First-principles data

- pristine Ru(0001), bis(ethylcyclopentadienyl)ruthenium adsorbed on a full inhibitor layer of trimethylamine (bound by NMe3 → C3H8N* + ½ H2; 3.2 per nm²), less one molecule per cell,, 1.57 nm² supercell, gas pressure 10 Pa: transition-state theory on optB88-vdW//r2SCAN+rVV10 (remark: not checked against measurements; with estimated vibrations) log10 of the equilibrium fractional coverage by the intact molecule, ignoring reactions (250 °C) -4.7
- amorphous Al2O3 slab terminated by 7.2 F per nm², MoO2Cl2 adsorbed on a full inhibitor layer of aniline (bound by aniline → aniline*; 0.9 per nm²), 1.11 nm² supercell: transition-state theory on ωB97M-V//r2SCAN+rVV10 (remark: not checked against measurements; one patch of a glass that a learned potential made; the slab has a lower form; with estimated vibrations) Arrhenius activation energy of molecular desorption (400 °C) 0.88 eV, log10 of the rate constant of molecular desorption in s⁻¹ (250 °C) 8.7, log10 of the rate constant of molecular desorption in s⁻¹ (400 °C) 10.6, log10 of the rate constant of molecular desorption in s⁻¹ (550 °C) 11.8
- bare Rh(111) surface, C atom (in CH3; bonded to 3 H, and to 3 Rh of the surface) of the adsorbed product of the step InMe3 → InMe2* + Me*, 1.01 nm⁻² coverage: RPBE ΔSCF on r2SCAN+rVV10 geometries (remark: not checked against measurements; the product may have lower forms) core-level C 1s binding-energy shift (relative to C bonded to 3 H and In in gaseous InMe3, after adding the adsorbate-free surface's work function) -0.31 eV
- amorphous In-Zn mixed oxide with a molar In-to-Zn ratio of 1:2, Zn atom (neighbours O at 1.96, 2.00, 2.02 and 2.06 Å; H at 1.80 Å; nearest metal In at 3.01 Å; 1.8 Å from the defect) at interstitial H (charge 0; as H on metal; nearest metals Zn at 1.7 Å, Zn at 1.8 Å, Zn at 2.9 Å, In at 3.1 Å and Zn at 3.2 Å): HSE06 on r2SCAN geometries (remark: a learned potential made the glass; the isotropic part lacks core polarization; this form is never the stable one in HSE06) isotropic ⁶⁷Zn hyperfine coupling -40.5 MHz, principal ⁶⁷Zn hyperfine value (smallest in size) -32.6 MHz, principal ⁶⁷Zn hyperfine value (middle in size) -36.7 MHz, principal ⁶⁷Zn hyperfine value (largest in size) -52.3 MHz
- the gas-phase reaction NiCl2(cod) → NiCl(cod) + Cl, cod: 1,5-cyclooctadiene: a collision-limit estimate on ωB97M-V//PBE0-D3(BJ) (remark: not checked against measurements; unsure, as CCSD(T) disagrees; a ground state's spin is unsure) log10 of an upper bound on the high-pressure rate constant in s⁻¹ (200 °C) -12.5, log10 of an upper bound on the high-pressure rate constant in s⁻¹ (300 °C) -7.4, log10 of an upper bound on the high-pressure rate constant in s⁻¹ (400 °C) -3.8
- atomic Cl on Si-terminated PtSi(011) (axes b < a < c): detailed balance with unit sticking on RPBE//rev-vdW-DF2 (remark: the same calculation in rev-vdW-DF2 missed its lab check on binding energies) log10 of the desorption rate constant in s⁻¹ (200 °C) -22.5, log10 of the desorption rate constant in s⁻¹ (300 °C) -16.1, log10 of the desorption rate constant in s⁻¹ (400 °C) -11.6
- an interstitial O2 molecule in amorphous In-Ga-Zn oxide (In:Ga:Zn = 2:1:1), at a site beside a void where it rests at charge 0 as a triplet O2 molecule, with O bonded to In at 2.54 Å, In at 2.57 Å, and O bonded to no metal: DFT-HSE06 (remark: a learned potential made the glass; not checked against measurements, and a related check on crystals missed; one site in one model) transition level below conduction band (0/-1) 0.93 eV
- amorphous SiO2 with 4.1 OH per nm², reaction O-H* + Ru(tmm)(CO)3 → O-Ru(CO)3(tmm·H)* (Ru(tmm)(CO)3 = tricarbonyl(trimethylenemethane)ruthenium) at a full inhibitor layer of trimethoxy(phenyl)silane (bound by SiPh(OMe)3 + H* → SiC8H11O2* + CH4O; 2.1 per nm²), 1.45 nm² cell, gas at 10 Pa: transition-state theory on HSE06-D3(BJ)//r2SCAN+rVV10 (remark: not checked against measurements; one patch of a glass that a learned potential made; the slab has a lower form; with estimated vibrations) Arrhenius activation energy of the reaction from the adsorbed state (250 °C) 1.74 eV, log10 of the rate constant of the reaction from the adsorbed state in s⁻¹ (250 °C) -4.9, log10 of the reverse rate constant in s⁻¹ (250 °C) 4.6, log10 of the forward rate per site in s⁻¹, ignoring the reverse reaction (250 °C) -12.7
- the reaction cyclo[CH(SiH)CHCHCHCH]* → cyclo[CH(Si)CHCHCHCH]* + H* on Co/Si-terminated CoSi2(110): r2SCAN+rVV10//rev-vdW-DF2 (remark: the same calculation in rev-vdW-DF2 missed its lab check; the saddle has no imaginary mode on a rigid slab) activation barrier from the adsorbed reactant 0.50 eV
- Si2N2O, recoiling O atom, sinoite structure, axes c < b < a, bonded to 2 Si, 200-atom cell at 0 K, kicked about 3° off [0-10], 100° from pointing at a bonded neighbour, one trajectory after a recoil of 13.1 eV: r2SCAN molecular dynamics kinetic energy of the struck atom (at 28.56 fs) 1.22 eV, kinetic energy of the struck atom (at 41.89 fs) 0.86 eV, kinetic energy of the struck atom (at 61.75 fs) 0.35 eV, kinetic energy of the struck atom (at 93.11 fs) 0.16 eV, kinetic energy of the struck atom (at 141.5 fs) 0.28 eV, kinetic energy of the struck atom (at 208.17 fs) 0.24 eV
- AbA–BcB–CaC–BcB stacking configuration of 4-layer MoS2, atomic planes listed from the bottom, A/B/C for anions and a/b/c for cations: HSE06 on r2SCAN+rVV10 geometries (remark: not checked against measurements) mean electrostatic potential at layer 2's atoms minus layer 1's (from the bottom) -43.1 mV, mean electrostatic potential at layer 3's atoms minus layer 2's (from the bottom) -50.4 mV, mean electrostatic potential at layer 4's atoms minus layer 3's (from the bottom) 42.1 mV
- diamond (C), vacancy-assisted diffusion of substitutional Sn on C sites, path: the lowest for long-range travel, charge -2: DFT-PBEsol (remark: depends on the cell's size; the same calculation in r2SCAN missed its lab check) lowest principal value of the saddle's elastic dipole less the ground state's orientation average (positive if it expands the crystal) -26.5 eV, middle principal value of the saddle's elastic dipole less the ground state's orientation average (positive if it expands the crystal) 28.5 eV, highest principal value of the saddle's elastic dipole less the ground state's orientation average (positive if it expands the crystal) 47.1 eV